When a sheet of MnFeI4 is calculated with HSE (remark: not the ground state), the net moment is 1.5 μB/atom.

When orthorhombic BaCoSO [Cmcm, No. 63] (under biaxial strain of +2% in the (100) plane) is calculated with PBEsol+U, the net moment is 0.8 μB/atom.

When CoFe [R-3m] (started as R-3m) is calculated with r²SCAN, the net moment is 2.3 μB/atom. Measurements on CoFe (CuZn type, Pm-3m) find a saturation moment per atom of 2.35 μB (0 K, ordered state).

When VNiP [F-43m] is calculated with GGA-PBE, the net moment is 0.6 μB/atom.